Simulation summary

a stack of MoSe2, WSe2 and MoSe2 (bottom to top) in AbA BaB AbA stacking (sites lettered from the bottom, anions in capitals, strained to a common lattice) was studied in r2SCAN+rVV10 (remark: not checked against measurements), where its CBM weight on layer 2 from the bottom equals 0.00 % and its CBM weight on layer 3 from the bottom equals 50 %.